Computed values

We ran r²SCAN+U shifted to the HSE06 gap on manganostibite (Mn7SbO12As) and found that its calculated energy difference ΔE (absorption onset minus band gap) is 1.03 eV, its photon energy hν at the 10 per micron onset of direct absorption is 4.69 eV, its direct contribution to the absorption coefficient at 589 nm is 0.00 per μm and its η_max of an ideal 0.5 μm thick solar cell (direct transitions only) is 5.2 %.